zinc-blende beryllium sulfide (F-43m), Co_Be, 1 out of 27 / PET-OMat-S (machine-learned potential) / ΔE_sub 2.21 eV